DFT results

formula & symmetry & theory & permittivity at 633 nm (ε1) & permittivity at 633 nm (ε2) \\
\hline
NiAu$_2$Zn$_5$ & I4/mmm & r²SCAN & -5.5 & 14 \\